compound	symmetry	case	theory	remark	result
zinc-blende SiGe	F-43m	Pd on Si's site, an ordered alloy, net spin 1 μB at charge -1 and 0 μB at charge -2	HISS	the spin is unsure	mass-weighted displacement ΔQ between the charge states (-1/-2) 3.34 amu^½ Å; largest displacement of an atom between the charge states (-1/-2) 0.21 Å
baddeleyite-type hafnium oxide	-	nitrogen incorporated on the oxygen sublattice, on the O site with 3 Hf neighbours at a mean 2.08 Å, net spin 0 μB at charge +1 and 1 μB at charge 0	DFT-HSE06	one charge is never the lowest (negative U)	mass-weighted displacement ΔQ between the charge states (+1/0) 6.11 amu^½ Å; largest displacement of an atom between the charge states (+1/0) 0.85 Å
alpha-quartz silica	#154	platinum at an interstitial site, net spin 1 μB at charge -1 and 0 μB at charge -2, in a metastable form at charge -2	HISS	one charge is never the lowest (negative U)	mass-weighted displacement ΔQ between the charge states (-1/-2) 6.38 amu^½ Å; largest displacement of an atom between the charge states (-1/-2) 0.35 Å
beta-silicon nitride	#176	yttrium incorporated on the silicon sublattice, net spin 2 μB at charge +1 and 1 μB at charge 0	HISS	it has rearranged away from the named sites	mass-weighted displacement ΔQ between the charge states (+1/0) 1.46 amu^½ Å; largest displacement of an atom between the charge states (+1/0) 0.15 Å
oxygen vacancy (V_O) close to the interface between amorphous HfO2 and amorphous InGaZn4O7	-	2.9 Å into the amorphous InGaZn4O7 from interface 2, at a site bonded to 1 Ga + 3 Zn	DFT-HSE06	one site in one model; one charge is only metastable; the glass itself may hold the carrier; a lower structure may be missing; this method missed its lab check; includes rebonding	mass-weighted displacement ΔQ between the charge states (+2/0) 16.6 amu^½ Å
interstitial O near the interface of amorphous Al2O3 on amorphous InGa3Zn2O8	-	1.6 Å into the amorphous InGa3Zn2O8 from interface 2, bonded to 1 O at charge +2, bonded to 2 Ga + 1 Zn at charge -2	DFT-HSE06	one site in one model; includes a wider rearrangement of the stack; this method missed its lab check; includes rebonding	mass-weighted displacement ΔQ between the charge states (0/-2) 10.6 amu^½ Å
4H-silicon carbide	#186	chromium incorporated on the silicon sublattice, on the quasi-cubic site of Si, net spin 2 μB at charge 0 and 3 μB at charge -1	DFT-HSE06	-	mass-weighted displacement ΔQ between the charge states (0/-1) 0.74 amu^½ Å; largest displacement of an atom between the charge states (0/-1) 0.10 Å
interstitial H near the a-Hf0.5Zr0.5O2/a-SiO2 interface	-	1.3 Å into the amorphous SiO2 from interface 1, bonded to 1 O at charge +1, bonded to 1 Si at charge -1	DFT-HSE06	one site in one model; its depth differs with its charge; this method missed its lab check; includes rebonding	mass-weighted displacement ΔQ between the charge states (+1/-1) 14.0 amu^½ Å
monoclinic zirconia	#14	germanium incorporated on the zirconium sublattice, net spin 1 μB at charge -1 and 0 μB at charge -2	DFT-r2SCAN	one charge is never the lowest (negative U)	mass-weighted displacement ΔQ between the charge states (-1/-2) 1.80 amu^½ Å; largest displacement of an atom between the charge states (-1/-2) 0.15 Å
interstitial H near the interface of nitrided SiO2 on 4H-SiC(11-20)	-	5.5 Å into the amorphous SiO2 from interface 1, bonded to 1 O at charge +1, bonded to 1 Si at charge -1	DFT-HSE06	one site in one model; a metastable level; its depth differs with its charge; this method missed its lab check; includes rebonding	mass-weighted displacement ΔQ between the charge states (+1/0) 3.5 amu^½ Å
monoclinic IGZO	#10	selenium incorporated on the oxygen sublattice, with its cations ordered, on the O site with 2 Ga + 2 Zn neighbours at a mean 2.03 Å, net spin 1 μB at charge +1 and 0 μB at charge 0, in a metastable form at charge 0	DFT-r2SCAN	one charge is never the lowest (negative U)	mass-weighted displacement ΔQ between the charge states (+1/0) 2.10 amu^½ Å; largest displacement of an atom between the charge states (+1/0) 0.16 Å
α-alumina	#167	ruthenium at an interstitial site, net spin 2 μB at charge 0 and 1 μB at charge -1	DFT-HSE06	the spin is unsure; one charge is never the lowest (negative U)	mass-weighted displacement ΔQ between the charge states (0/-1) 11.08 amu^½ Å; largest displacement of an atom between the charge states (0/-1) 0.95 Å
interstitial H near the interface of HfO2/SiO2 on Si(001)	-	6.5 Å into the Si from interface 1, the upper (001) face of Si against SiO2, bonded to 2 Si at charge +1, bonded to 1 Si at charge -1	DFT-HSE06	one site in one model; its depth differs with its charge; this method missed its lab check; includes rebonding	mass-weighted displacement ΔQ between the charge states (+1/-1) 5.0 amu^½ Å
diamond cubic Si	Fd-3m	As on Si's site next to interstitial C, net spin 0 μB at charge +1 and 1 μB at charge 0, in a metastable form at charge 0	DD-r2SCAN	-	mass-weighted displacement ΔQ between the charge states (+1/0) 1.50 amu^½ Å; largest displacement of an atom between the charge states (+1/0) 0.25 Å
wurtzite GaN	P63mc	Pd on Ga's site, net spin 2 μB at charge -1 and 1 μB at charge -2	DD-r2SCAN	-	mass-weighted displacement ΔQ between the charge states (-1/-2) 1.59 amu^½ Å; largest displacement of an atom between the charge states (-1/-2) 0.14 Å
zinc-blende InP	F-43m	Ir on In's site, net spin 2 μB at charge 0 and 3 μB at charge -1	DFT-HSE06	the spin is unsure	mass-weighted displacement ΔQ between the charge states (0/-1) 2.49 amu^½ Å; largest displacement of an atom between the charge states (0/-1) 0.11 Å
β-Ga2O3	C2/m	Ag on Ga's site, on the Ga site with 6 O neighbours at a mean 2.00 Å, net spin 1 μB at charge +1 and 2 μB at charge 0	DFT-HSE06	-	mass-weighted displacement ΔQ between the charge states (+1/0) 1.81 amu^½ Å; largest displacement of an atom between the charge states (+1/0) 0.14 Å
C	Fd-3m	Be on C's site, net spin 2 μB at charge 0 and 1 μB at charge -1	DFT-r2SCAN	the spin is unsure	mass-weighted displacement ΔQ between the charge states (0/-1) 0.40 amu^½ Å; largest displacement of an atom between the charge states (0/-1) 0.08 Å
w-aluminum nitride	-	vacancy on the nitrogen sublattice, net spin 1 μB at charge +2 and 0 μB at charge +1	HISS	-	mass-weighted displacement ΔQ between the charge states (+2/+1) 2.79 amu^½ Å; largest displacement of an atom between the charge states (+2/+1) 0.43 Å
oxygen vacancy (V_O) close to the interface between amorphous HfO2 and amorphous In2O3	-	1.6 Å into the amorphous In2O3 from interface 2, at a site bonded to 4 In	DFT-HSE06	one site in one model; one charge is only metastable; a nearby site is lower; a lower state of another sort isn't counted; not converged with the cell's size; a lower structure may be missing; this method missed its lab check; includes rebonding	mass-weighted displacement ΔQ between the charge states (+2/0) 19.3 amu^½ Å
V_O near the interfaces of a Hf0.5Zr0.5O2/SiO2 bilayer on Si(001)	-	1.7 Å into the amorphous SiO2 from interface 3, the second interface of SiO2 with Hf0.5Zr0.5O2, at a site bonded to 2 Si	DFT-HSE06	one site in one model; a metastable level; not converged with the cell's size; this method missed its lab check; includes rebonding	mass-weighted displacement ΔQ between the charge states (+2/+1) 7.7 amu^½ Å
bixbyite indium oxide	-	oxygen self-interstitial, net spin 0 μB at charge +2 and 1 μB at charge +1, in a metastable form at charge +2	HISS	-	mass-weighted displacement ΔQ between the charge states (+2/+1) 6.53 amu^½ Å; largest displacement of an atom between the charge states (+2/+1) 0.95 Å